{"formula": "Al12 Ir7 La2", "sg": "P-6", "xc": "DFT (r2SCAN)", "imaginary part of the dielectric constant due to interband transitions at 0.5 eV": 29, "imaginary part of the dielectric constant due to interband transitions at 0.75 eV": 24, "imaginary part of the dielectric constant due to interband transitions at 1 eV": 18, "imaginary part of the dielectric constant due to interband transitions at 1.25 eV": 27, "imaginary part of the dielectric constant due to interband transitions at 1.5 eV": 24, "imaginary part of the dielectric constant due to interband transitions at 2 eV": 18}
{"formula": "Mn4 V1 W1", "sg": "F-43m", "xc": "DFT (r2SCAN)", "imaginary part of the dielectric constant due to interband transitions at 3 eV": 25, "imaginary part of the dielectric constant due to interband transitions at 5 eV": 11}
{"formula": "Ag6 Al1 Mg2", "sg": "P4_2/mnm", "xc": "DFT (r2SCAN)", "imaginary part of the dielectric constant due to interband transitions at 3 eV": 7.2, "imaginary part of the dielectric constant due to interband transitions at 5 eV": 3.0}
{"formula": "P2 Pt2 Sr1", "sg": "P4/nmm", "xc": "DFT (r2SCAN)", "imaginary part of the dielectric constant due to interband transitions at 0.5 eV": 32, "imaginary part of the dielectric constant due to interband transitions at 0.75 eV": 23, "imaginary part of the dielectric constant due to interband transitions at 1 eV": 18, "imaginary part of the dielectric constant due to interband transitions at 1.25 eV": 24, "imaginary part of the dielectric constant due to interband transitions at 1.5 eV": 19, "imaginary part of the dielectric constant due to interband transitions at 2 eV": 11}
{"formula": "Ag1 Ir2 Y3", "sg": "P4/mmm", "xc": "DFT (r2SCAN)", "imaginary part of the dielectric constant due to interband transitions at 3 eV": 8.0, "imaginary part of the dielectric constant due to interband transitions at 5 eV": 11}
{"formula": "Ag1 Al2 Mg2", "sg": "C2/m", "xc": "DFT (r2SCAN)", "imaginary part of the dielectric constant due to interband transitions at 3 eV": 9.9, "imaginary part of the dielectric constant due to interband transitions at 5 eV": 1.7}
{"formula": "Mg2 Pd2 Sn2 Sr1", "sg": "R-3m", "xc": "DFT (r2SCAN)", "imaginary part of the dielectric constant due to interband transitions at 0.5 eV": 67, "imaginary part of the dielectric constant due to interband transitions at 0.75 eV": 41, "imaginary part of the dielectric constant due to interband transitions at 1 eV": 29, "imaginary part of the dielectric constant due to interband transitions at 1.25 eV": 17, "imaginary part of the dielectric constant due to interband transitions at 1.5 eV": 11, "imaginary part of the dielectric constant due to interband transitions at 2 eV": 5.2}
{"formula": "Mo1 W5", "sg": "Cmmm", "xc": "DFT (r2SCAN)", "imaginary part of the dielectric constant due to interband transitions at 3 eV": 21, "imaginary part of the dielectric constant due to interband transitions at 5 eV": 22}
{"formula": "In2 Pd3 S2", "sg": "R-3m", "xc": "DFT (r2SCAN)", "imaginary part of the dielectric constant due to interband transitions at 0.5 eV": 89, "imaginary part of the dielectric constant due to interband transitions at 0.75 eV": 41, "imaginary part of the dielectric constant due to interband transitions at 1 eV": 19, "imaginary part of the dielectric constant due to interband transitions at 1.25 eV": 14, "imaginary part of the dielectric constant due to interband transitions at 1.5 eV": 11, "imaginary part of the dielectric constant due to interband transitions at 2 eV": 10}
{"formula": "Eu1 Si1", "sg": "Cmcm", "xc": "DFT (r2SCAN)", "imaginary part of the dielectric constant due to interband transitions at 0.5 eV": 22, "imaginary part of the dielectric constant due to interband transitions at 0.75 eV": 17, "imaginary part of the dielectric constant due to interband transitions at 1 eV": 13, "imaginary part of the dielectric constant due to interband transitions at 1.25 eV": 11, "imaginary part of the dielectric constant due to interband transitions at 1.5 eV": 8.4, "imaginary part of the dielectric constant due to interband transitions at 2 eV": 9.8}
{"formula": "Cr1 Ir6 W1", "sg": "P-6m2", "xc": "DFT (r2SCAN)", "imaginary part of the dielectric constant due to interband transitions at 3 eV": 36, "imaginary part of the dielectric constant due to interband transitions at 5 eV": 12}
{"formula": "CaSc3Al8", "sg": "R3m", "xc": "DFT (r2SCAN)", "imaginary part of the dielectric constant due to interband transitions at 0.5 eV": 73, "imaginary part of the dielectric constant due to interband transitions at 0.75 eV": 35, "imaginary part of the dielectric constant due to interband transitions at 1 eV": 23, "imaginary part of the dielectric constant due to interband transitions at 1.25 eV": 24, "imaginary part of the dielectric constant due to interband transitions at 1.5 eV": 26, "imaginary part of the dielectric constant due to interband transitions at 2 eV": 34}